Calculated properties

[r2SCAN] amorphous indium gallium zinc oxide with an atomic ratio of In:Ga:Zn = 10:1:1, In atom (bonded to 5 O; to 6 O without the defect; 3.97 Å from the defect) at interstitial H (charge -1; as H on metal; nearest metals In at 1.8 Å, In at 2.8 Å, Zn at 2.9 Å, Ga at 3.2 Å and In at 3.2 Å) (remark: not checked against measurements; a learned potential made the glass; usually not the lowest form at this charge; includes a lasting rearrangement of the glass; without the cell's charged background, about 0.2 eV higher per unit of positive charge; with the core hole its sign may differ): initial-state In 1s binding energy relative to the average for indium in the defect-free film = -0.01 eV, initial-state In 1s core-level binding energy shift relative to the same atom in the defect-free structure = 0.13 eV
[ωB97M-V/SMD//B3LYP-D4] splitting of GeH(SiH₃)(OH)-SiH₃ (model cluster for SiGe) at its Ge–Si bond by the OH⁻ anion together with the N(CH₃)₄⁺ cation in aqueous medium, associative alternative to the most favorable pathway found, 1 M etchant as a preformed complex, 3 added explicit waters (remark: this method missed its lab check; the vibrations don't confirm a saddle; ωB97M-V's barriers for Ge and SiGe are far above those from measured etch rates): ΔG‡(25 °C, largest rise from reactants or any earlier minimum) = 80.6 kJ mol⁻¹
[r²SCAN+rVV10 on r²SCAN geometries] amorphous La₂Si₂O₇ with one added In atom, total charge +1, E_F halfway between the band edges, sample mean over cells with the metal at each cell's lowest-energy site (remark: not checked against measurements; a learned potential made the glass): insertion energy relative to bulk In = 0.21 eV, solution energy (atomic In reference) = -2.43 eV
[PBEsol ΔSCF on r²SCAN+rVV10 geometries] adsorbate-free Pt (111) facet, C atom (in C5MoO5; bonded to O and Mo, and to Pt of the surface; one of 3 alike) of reacted Mo(CO)6 (split into C5MoO5 (on Pt) and CO (on Pt)), at a coverage of 0.94/nm² (remark: not checked against measurements; other products may be lower): C 1s core-level shift (work function of the adsorbate-free surface added) with respect to C bound to O and Mo in gaseous molybdenum hexacarbonyl = -2.17 eV
[rev-vdW-DF2] SiH₂CH₃/NiSi(111) adsorption system (Ni/Si-terminated, 2.6 PF₃/nm² preadsorbed), cell cross-section 1.16 nm^2 (remark: the layer rearranges into a higher form than its reference, and a lower one may exist): shortest Si_ads–Si_surf distance = 2.36 Å, intra-adsorbate C–H bond length = 1.10 Å, intra-adsorbate C–Si bond length = 1.88 Å, intra-adsorbate Si–H bond length = 1.50 Å
[HSE06] anatase titanium(IV) oxide, complex of a substitutional N impurity at the O site and a substitutional N impurity at the O site (N(O)–N(O)), charge +1, spin 1/2, about Cs symmetry, nucleus: Ti with 4 O at 1.88 to 1.93 Å and 2 N at 1.93 to 2.09 Å, 2.09 Å from the atom with the most spin (remark: hardly checked against measurements for such a metal; this charge is never the stable one; much of the isotropic part may be the PAW potential's error; the orbital term is left out, and may be large): principal value of A(⁴⁷Ti) with the smallest magnitude = 2.96 MHz, principal value of A(⁴⁷Ti) with the second-largest magnitude = 3.28 MHz, principal value of A(⁴⁷Ti) with the largest magnitude = 5.66 MHz, core-polarization contribution to the ⁴⁷Ti isotropic hyperfine coupling = 1.69 MHz
[r²SCAN-D4/SMD//B3LYP-D4] Si–H bond-breaking reaction of Si(GeH₃)₃–H, a cluster model for SiGe, with NH₂O⁻(aq), 3 added explicit waters, c(etchant) = 1 mol/L, along the associative path (remark: this method missed its lab check; the vibrations don't confirm a saddle): ΔG_TS1 relative to the sum of the isolated reactants (Si–O bond making, T = 25 °C) = 33.5 kJ mol⁻¹
[HSE06 on r²SCAN+rVV10 geometries] polar Pca2₁ Hf₀.₇₅Zr₀.₂₅O₂ containing Gd on 6.25% of cation sites together with compensating O-site vacancies on 1.56% of O sites, zero pressure, single Hf₂₃Zr₇Gd₂O₆₃ SQS realization, lowest switching path found with all atoms free to move independently, 32 f.u. (remark: 4f levels left out): calculated E_g (at the transition state) = 5.06 eV
[rev-vdW-DF2] Al(111) (clean surface), ordered monolayer of the thiol C12H26S (R-SH → RS* + ½ H2, R = dodecyl), 4.84 molecules per square nanometre, with 1 in the computational cell (remark: this kind of calculation missed its lab check; such tilts were far too large): tail tilt angle θ from the surface normal = 35 °
[r2SCAN] monoclinic ZrO2 [P21/c], C on O's site next to Hf on Zr's site, charge +4, at a 3-fold site of O, C1 symmetry, local vibrational mode: the highest of 3 (remark: its lab check passed, but had no case like this; the structure may be metastable in r2SCAN): ω_harm = 1305 cm⁻¹, harmonic wavenumber ν̃ with the defect's carbon-12 atom replaced by carbon-13 = 1274 cm⁻¹, harmonic wavenumber after ¹⁶O → ¹⁸O isotopic substitution of one oxygen atom 1.30 Å from the defect's carbon = 1284 cm⁻¹
[ωB97X-D3(BJ)] gaseous GeCl3NHC(CH3)3: dipole moment μ = 3.17 D
[r2SCAN] a-In-Ga-O (cation ratio In:Ga = 1:5), O atom (bonded to 1 In and 2 Ga; 1.77 Å from the defect) at interstitial H (charge +1; as a hydroxyl; nearest metals Ga at 2.3 Å, Ga at 2.5 Å, Ga at 2.6 Å, Ga at 2.7 Å and Ga at 2.9 Å) (remark: such values missed their lab check; a learned potential made the glass): oxygen-17 quadrupolar coupling C_Q = 4.05 MHz, electric-field-gradient (EFG) asymmetry η = 0.80
[r²SCAN on r²SCAN+rVV10 geometries] bare TiN(100), adsorbed product of the step SiH3* → SiH2* + H* (earlier: SiH3(NiPr2) dissociates at its bond to NiPr2), coverage 0.86 per nm² (remark: the product may have lower forms): electron work function (EWF) with adsorbate = 3.30 eV
[r²SCAN+rVV10] single Ni atom adsorbed on Cu(110): d(ad–Cu), shortest, most stable site = 2.31 Å, Δz from the clean surface's topmost atom, at the most stable binding site = 1.07 Å, net Bader charge at the lowest-energy adsorption site = 0.00 e, absolute Hirshfeld spin moment of the adatom at its most stable site = 0.90 μ_B
[HSE06 ΔSCF on r²SCAN geometries] low-density amorphous InGaZnO₄ (5.24 g/cm³), metal with a share of the trapped electrons at interstitial H (charge -1; with two electrons trapped on metals) (remark: not checked against measurements; a learned potential made the glass; without the cell's charged background, about 0.2 eV higher per unit of positive charge; some sites may ionize in a larger cell; some sites aren't minima in HSE06; most sites include a lasting rearrangement of the glass; most sites are probably less stable than at charge +1): average In 3d chemical shift at 37 indium sites from the mean indium binding energy in the defect-free film = -0.44 eV, In 3d XPS binding-energy shift from the element's average in the defect-free film (lowest of 37 sites occupied by In) = -1.51 eV, highest indium 3d binding-energy shift among the 37 sites occupied by indium, with that element's mean in the defect-free film taken as zero = 0.48 eV, avg. ΔBE(In 3d) (14 sites bonded to 4 O, vs. mean In BE of the defect-free film) = -0.46 eV
[HSE06 ΔSCF] SiO₂ on (11-20) 4H-SiC, C atom (bonded to 4 Si at 1.85 to 2.15 Å; 3.0 Å from the defect's centre; 3.8 Å into the 4H-SiC from the interface) at a C vacancy (charge -2; 6.9 Å into the 4H-SiC from the interface) in a stack (remark: atoms' shifts narrowly missed their lab check; one small model of the interface): C 1s core-level shift relative to the mean binding energy inside defect-free 4H-SiC = -1.39 eV